Calculated properties

When MnBa3Sb2O6 (P-3m1) is calculated with hybrid DFT (HSE06), the density of states within about 0.4 eV of the Fermi level is 0.154 states/eV per atom, the spin polarisation near the Fermi level is 28.28 % and the largest spin moment on one atom is 4.223 μB.

When the uranium scandium sulfide UScS3 (Cmcm) is calculated with PBEsol+SOC, the density of states within about 0.4 eV of the Fermi level is 1.087 states/eV per atom, the largest spin moment on one atom is 1.895 μB and the largest orbital moment on one atom, in size is 2.830 μB.

When MnCo2Ni2Pt3 (Cm) is calculated with WC, the density of states within about 0.4 eV of the Fermi level is 1.095 states/eV per atom, the spin polarisation near the Fermi level is -49.96 % and the largest spin moment on one atom is 3.656 μB.

We ran DFT (r2SCAN) on Sc4IrAu2In intermetallic (C2/m) and found that its density of states within about 0.4 eV of the Fermi level is 0.583 states/eV per atom.

We ran DFT (r2SCAN) on the lanthanum cobalt rhodium carbide La6CoRhC8 (P-1) and found that its density of states within about 0.4 eV of the Fermi level is 0.329 states/eV per atom.

We ran hybrid DFT (HSE06) on Ba substituting for Ca (14-fold site) in Ca2PdAu3In2 (P3m1) (1 in 8) and found that its density of states within about 0.4 eV of the Fermi level is 0.366 states/eV per atom.

When the neutral Au vacancy (V_Au) (10-fold site) in Ti3Au4 intermetallic (I4/mmm) (cell size N_atoms = 35) is calculated with N12, the density of states within about 0.4 eV of the Fermi level is 0.774 states/eV per atom, the spin polarisation near the Fermi level is 4.02 %, the net spin moment of the cell is 1.249 μB and the largest spin moment on one atom is 0.211 μB.

When VRh6Al intermetallic (P4/mmm) is calculated with hybrid DFT (HSE06), the density of states within about 0.4 eV of the Fermi level is 0.493 states/eV per atom.

When a neutral Mo vacancy in MoMnGaC (P63mc) (32-atom cell) is calculated with DFT (LDA), the density of states within about 0.4 eV of the Fermi level is 0.487 states/eV per atom, the spin polarisation near the Fermi level is -27.84 %, the net spin moment of the cell is 16.75 μB and the largest spin moment on one atom is 2.482 μB.

We ran r2SCAN+rVV10 on Mo substituting for Al in Co2AlSi2 (P-3m1) (1 in 6) and found that its density of states within about 0.4 eV of the Fermi level is 0.308 states/eV per atom.

We ran PBEsol+SOC on Gd at the Pa position (Gd_Pa) in fluorite PaO2 (1 out of 8) and found that its density of states within about 0.4 eV of the Fermi level is 0.820 states/eV per atom, its net spin moment of the cell is 5.95 μB, its largest spin moment on one atom is 6.639 μB and its largest orbital moment on one atom, in size is 0.146 μB.

We ran DFT (r2SCAN) on Cl at the O position (Cl_O) in rhombohedral perovskite CuLaO3 (1 out of 24) and found that its density of states within about 0.4 eV of the Fermi level is 0.264 states/eV per atom.

When Nb substituting for Hf in Hf2TiS2Se4 (P-3m1) (1 in 8) is calculated with DFT (r2SCAN), the density of states within about 0.4 eV of the Fermi level is 0.328 states/eV per atom.

When Nb2In intermetallic (P21/m) is calculated with DFT (r2SCAN) (remark: doubtful: the average over energy may be far from the value at the Fermi level itself, and can even change the other way), the density of states within about 0.4 eV of the Fermi level is 0.660 states/eV per atom.

When the (10-10) surface of PtAu intermetallic (P63/mmc) (14.5 Å thin film) is calculated with r2SCAN+SOC, the density of states within about 0.4 eV of the Fermi level is 0.662 states/eV per atom.

We ran DFT (r2SCAN) on Au substituting for Fe in FeGe2 (I4/mcm) (1 in 8) and found that its density of states within about 0.4 eV of the Fermi level is 0.419 states/eV per atom, its spin polarisation near the Fermi level is -10.67 %, its net spin moment of the cell is 11.43 μB and its largest spin moment on one atom is 2.334 μB.

When Mo4Rh2AlNi (P4/mmm) is calculated with DFT-PBEsol, the density of states within about 0.4 eV of the Fermi level is 0.767 states/eV per atom and the energy of mixing from Mo2RhAl and Mo2RhNi in the P4/mmm structure is -9.840 meV/atom.

When Ti6MoCo5 (Cmmm) is calculated with r2SCAN+rVV10, the density of states within about 0.4 eV of the Fermi level is 0.900 states/eV per atom.

When a neutral interstitial O atom (O_i) in Au8Cu intermetallic (I4/mmm) (cell size N_atoms = 27) is calculated with DFT-PBEsol, the density of states within about 0.4 eV of the Fermi level is 0.281 states/eV per atom.

When La2Ni4AgSb3 (P-4m2) is calculated with r2SCAN-L, the density of states within about 0.4 eV of the Fermi level is 0.566 states/eV per atom.

When Cr at the vanadium position (Cr_V) in tantalum vanadium germanide TaVGe (P-62m) (1 out of 9) is calculated with hybrid DFT (HSE06), the density of states within about 0.4 eV of the Fermi level is 0.200 states/eV per atom, the spin polarisation near the Fermi level is 0.50 %, the net spin moment of the cell is 13.28 μB and the largest spin moment on one atom is 3.191 μB.

We ran DFT (LDA) on the neutral Ta vacancy (V_Ta) in tantalum niobium silicide TaNb2Si2 (P4/mbm) (cell size N_atoms = 30) and found that its density of states within about 0.4 eV of the Fermi level is 0.455 states/eV per atom.

When Ta3Si5C8 (P3m1) is calculated with SCAN, the density of states within about 0.4 eV of the Fermi level is 0.284 states/eV per atom.

When Ca substituting for In (6-fold site) in Ni2In3 (P-3m1) (1 in 18) is calculated with hybrid DFT (HSE06), the density of states within about 0.4 eV of the Fermi level is 0.265 states/eV per atom.

We ran DFT-PBEsol on a neutral Au vacancy in AuInSb (P3m1) (27-atom cell) and found that its density of states within about 0.4 eV of the Fermi level is 0.487 states/eV per atom.

When the neutral Mg vacancy (V_Mg) in Ca4MgSn3 intermetallic (C2/c) (cell size N_atoms = 32) is calculated with DFT (r2SCAN), the density of states within about 0.4 eV of the Fermi level is 0.679 states/eV per atom.

When Cl at the S position (Cl_S) (site 4 of 5) in Sn4S5Te3 (P3m1) (1 out of 15) is calculated with HSE06+D3(BJ), the density of states within about 0.4 eV of the Fermi level is 0.251 states/eV per atom.

When Pd at the Ag position (Pd_Ag) (site 6 of 6) in Ag2Cu intermetallic (P3m1) (1 out of 24) is calculated with DFT-PBEsol, the density of states within about 0.4 eV of the Fermi level is 0.277 states/eV per atom.

When Ga at the Zn position (Ga_Zn) in Ca2Ag5Zn2 intermetallic (P4/mmm) (1 out of 8) is calculated with GAM, the density of states within about 0.4 eV of the Fermi level is 0.398 states/eV per atom.

When vanadium at the Pt position in A15 PtNb3 (Pm-3n) (1 out of 8) is calculated with r2SCAN+rVV10, the density of states within about 0.4 eV of the Fermi level is 0.931 states/eV per atom.

When a neutral B-on-Fe antisite (B_Fe) (3-fold site) in Fe12B5Si (Immm) (cell size N_atoms = 36) is calculated with DFT-PBEsol (remark: doubtful: the run may have ended in a false, metastable or unconverged electronic or spin state), the density of states within about 0.4 eV of the Fermi level is 1.027 states/eV per atom, the spin polarisation near the Fermi level is -3.55 %, the net spin moment of the cell is 8.379 μB and the largest spin moment on one atom is 1.258 μB.

We ran OFR2 on Li at the Ti position (Li_Ti) in AlB2-type TiB2 (1 out of 8) and found that its density of states within about 0.4 eV of the Fermi level is 0.182 states/eV per atom.